Simulation summary

Compound  Space group  Case  Theory  Remark  Result
BeZnP4  P4_3  -  DFT-r2SCAN  -  magnetic moment 0.00 μB per atom
Hf6Pb3C4  P-6m2  (0001) surface  DFT-r2SCAN  -  work function 4.82 eV
SiPN3  Cc  oxygen on the nitrogen site  the study of a defect in HSE06 (with r²SCAN's lattice and size correction)  -  dopant donor level below the conduction-band bottom, by HSE06 3.03 eV; defect's acceptor level by HSE06, above the valence-band top 2.96 eV; defect's deepest level by HSE06, from the nearer band edge 2.77 eV
Zn2ZrON2  P6_3mc  -  DFT-HSE06  -  magnetic moment 0.00 μB per atom
Mg2CdH6  P42/mnm  -  HSEsol  -  formation energy -0.07 eV per atom
TiInB  Cm  -  DFT-r2SCAN  -  magnetic moment 0.00 μB per atom
K2TaNbO6  P4/mmm  (110) surface  DFT-r2SCAN  -  surface energy 1.21 J/m²
SrPdSi  P2_13  (210) surface  DFT-r2SCAN  -  surface energy 1.06 J/m²
Pt2ZrAl  P6_3/mmc  -  DFT-r2SCAN  -  formation energy -1.24 eV per atom
SnGe4Si3  Amm2  -  r²SCAN+rVV10  -  density 4.49 g/cm³; energy above competing phases 62 meV/atom; cohesive energy 4.21 eV/atom
GaCr(BO3)2  R-3  -  DFT-HSE06  -  calculated band gap 5.08 eV
CsScO2  P4/nmm  -  DFT-HSE06  -  calculated band gap 5.15 eV
YPdAu  I4mm  -  DFT-r2SCAN  with spin-orbit coupling  energy above competing phases 52 meV/atom
Ba7RuBi2  Cmc2_1  -  r²SCAN+rVV10  -  volume 44.2 Å³ per atom
Cu8Sn  I4/mmm  -  DFT-r2SCAN  -  density 9.19 g/cm³; energy above competing phases 39 meV/atom; cohesive energy 3.79 eV/atom; states at Fermi level 0.29 per eV per atom
TiRh3Al2  P-3m1  -  DFT-r2SCAN  -  formation energy -1.08 eV per atom